First-principles data

LDA gives the Zr$_2$CN(110) surface [P4/mmm, no. 123] (11.5 Å thick) a density of states within about 0.2 eV of the Fermi level of 0.245 states/eV per atom.

PET-OMAD-S+D3(BJ) (machine-learned potential) predicts that 2H-WSSe has a volume of 17.6 Å³ per atom.

PBE gives C substituting for N (next to 1 Al and 5 Ga) in Ga3AlN4 [Cmmm] (6.25% C) (remark: doubtful) a net spin moment of the cell of 0.442 μB and a largest spin moment on one atom of 0.063 μB.

PBE gives the CuPt-ordered GaAs$_{0.5}$Sb$_{0.5}$(11-20) surface (8.5 Å thick) an electron affinity of 3.96 eV.

PBEsol predicts that the (001) surface of Ti3Nb2N5 [Immm] (7.6 Å film) has a mean distance to the nearest neighbour of 2.078 Å, a distance between the film's outermost nuclei of 6.021 Å and a shortest distance between two atoms of 2.069 Å.

EAM (force field) gives the AuPd(11-20) surface [R-3m, no. 166] (7.0 Å thick) a surface energy of 1.43 J/m².

HSE06@PBE predicts that a sheet of InAl2GaSe6 [Cm] (2 layers) (remark: doubtful) has an ionization potential of 6.28 eV.

rSCAN predicts that Ga$_3$AsSb$_2$ [I-4m2, no. 119] has a calculated band gap of 0.32 eV.

PBEsol predicts that the ordered InP$_{0.5}$Sb$_{0.5}$(11-20) surface [R3m, no. 160] (8.8 Å thick) has an ionization potential of 4.86 eV.

PBE+rVV10L predicts that a neutral V$_\text{O}$ center (2-fold site) in monoclinic KO$_3$Cl (40-atom supercell, referenced to the pure elements) (remark: doubtful: it includes the strain energy of another functional's geometry) has a formation energy of 1.08 eV.

PBE gives the ditantalum pentoxide(010) surface [Cmmm, no. 65] (13.0 Å thick) an electron affinity of 4.83 eV. As measured, Ta2O5 (phase not stated) has an electron affinity of 3.2 eV.

PBEsol predicts that a Bi$_\text{Sn}$ center in GeSiCSn [P3m1, no. 156] (1 out of 9) has a density of states within about 0.4 eV of the Fermi level of 0.129 states/eV per atom.